Computed values

The (110) surface of RuB2 (Pmmn) (4.9 Å film) was studied in BLYP (remark: doubtful: it includes the strain energy of another functional's geometry), where its surface energy equals 1.66 J/m². Within r2SCAN+D3(BJ)-ATM, the (100) surface of BaNb2O6 (Pbam) (9.1 Å film) is found to have an E_vac − E_CBM of 3.41 eV.